First-principles data

With HSE06, we obtain for interstitial Ta in As2Se3 in C2/m (remark: the guest may have taken a host atom's site) a distance from the Ta atom to its nearest neighbour, Se (charge +5) of 2.50 Å.